Simulation summary

formula & space group & case & method & result & lab value \\
\hline
ordered In$_{0.25}$Ga$_{0.25}$Al$_{0.5}$P & P3m1 & +3% (0001) biaxial strain & LDA & mean atomic volume 22 Å3/atom & - \\
GeSe & - & isolated sheet, in-plane ε$_{xx}$ = ε$_{yy}$ = +6% & HSE06@PBE & electron affinity 3.6 eV & - \\
CsCl-type TiFe & - & pressure: 8 GPa & GGA-PBE & unit-cell edge length a 2.916 Å; volumetric mass density 6.945 g cm⁻³; average nearest-neighbour interatomic distance 2.525 Å; shortest Ti–neighbor distance in the first coordination shell 2.525 Å; largest Ti–ligand distance in the first coordination shell 2.525 Å; volume strain ε$_V$ -3.796 % & TiFe (Pm-3m) at ambient pressure: density 6.5 g/cm³ (298 K, as-cast); TiFe (bcc, Pm-3m) at ambient pressure: a = 2.976 Å \\
SnGeO2 & P4/nmm & +3% biaxial strain in the (001) plane & rev-vdW-DF2 & strain perpendicular to the (001) plane -1.772 % & - \\
ordered EuSe$_{0.5}$Te$_{0.5}$ & P4/mmm & - & GGA-PBEsol & total magnetic moment per atom 3.5 μB per atom & - \\
HfPtSi$_2$ & Pmn2$_1$ & - & GGA-PBEsol & E$_{form}$ -0.7 eV per atom & - \\
ordered W$_{0.5}$Mo$_{0.5}$O$_3$ & P4/mmm & - & PET-OMat-S (machine-learned potential) & modulus of rigidity (Hill average) 127.5 GPa; modulus of elasticity (Hill average) 317.1 GPa; elastic stiffness constant C$_{11}$ 561.9 GPa; elastic stiffness constant C$_{12}$ 29.42 GPa; elastic stiffness constant C$_{13}$ 28.07 GPa; elastic stiffness constant C$_{33}$ 561.5 GPa & - \\
Ti$_2$SnO$_6$ & C2 & -1% (001) biaxial strain & r²SCAN & unit-cell edge length a 9.662 Å; lattice parameter b 5.338 Å; c-axis length 6.065 Å; volumetric mass density 3.296 g cm⁻³; average nearest-neighbour interatomic distance 1.824 Å; shortest O–neighbor distance in the first coordination shell 1.805 Å & - \\